Simulation summary

triclinic W2Mn2Ca3O12 (P1, No. 1) by r2SCAN+U shifted to the HSE06 gap => direct absorption onset at α = 1 μm⁻¹ 2.86 eV, calculated absorption threshold measured from the band-gap energy 0.22 eV, direct absorption onset at α = 10 μm⁻¹ 4.03 eV, direct absorption coefficient at 589 nm 0.00 per μm, ideal PCE at 0.5 μm absorber thickness (direct transitions only) 5.4 %